Computed values

MgSm2Y in P4mm; HISS; volume 38.6 Å^3/atom
CrTiSi3C5 in P3m1; r²SCANh; magnetization M 0.20 μ_B/atom
ZnTiF$_{6}$ in #12; LDA; electron effective mass m* 3.17 m0
TaCoGe in #129; PBEsol; second-order elastic constant C$_{33}$ 420.4 GPa; second-order elastic constant C$_{44}$ 76.82 GPa; polycrystalline Poisson's ratio ν (Hill average) 0.309; speed of sound (longitudinal, polycrystalline) 5.312 km s⁻¹; transverse sound velocity v$_{t}$ of the polycrystalline aggregate 2.794 km s⁻¹; elastic-constant Debye temperature T$_{D}$ 387.6 K
Ti$_{4}$AlSn in #12; r²SCAN-L (remark: doubtful: it includes the strain energy of another functional's geometry); ΔH$_{f}$ -0.29 eV atom⁻¹
Ti$_{6}$BAs$_{2}$ in #189, cell parameters taken from Ti$_{6}$BP$_{2}$; r2SCAN (remark: doubtful); 300 K lattice-scattering resistivity in the basal plane 83.10 μΩ cm; c-axis electron-phonon resistivity at 300 K 14.43 μΩ cm; electron-phonon coupling strength λ 0.139; electronic mean free path ℓ at 300 K 10.22 nm
BaPbO3 in C2/m; MACE-MPA-0+D3(BJ) (machine-learned potential); ΔH$_{f}$ -1.85 eV atom⁻¹
YGa$_{3}$ in #221, cell parameters taken from YAl$_{3}$; vdW-DF3-opt2; calculated E$_{gap}$ 0.00 eV
Ag$_{3}$BiSe$_{4}$ in #215; PBEsol; volume 27.3 Å^3/atom
YCo$_{2}$B$_{2}$ in #139; PBEsol; density of states N(E) averaged over approximately E$_{F}$ ± 0.2 eV 0.329 states/eV per atom; direction-averaged ω$_{p}$ 4.436 eV; in-plane Drude plasma frequency 3.880 eV; intraband plasma energy for polarisation parallel to the c axis 5.378 eV; mean ρ$_{0}$ × λ over crystal directions 13.67 10⁻¹⁶ Ω m²; in-plane ρλ product 17.97 10⁻¹⁶ Ω m²
Mg$_{3}$Er in #225; HSE06 (remark: doubtful; without LO-TO splitting); ω$_{max}$(Γ) 239 cm^-1
YTaGe in P4/nmm, on the lattice of YZrGe; r2SCAN; electron-phonon resistivity at 300 K 86.1 μΩ cm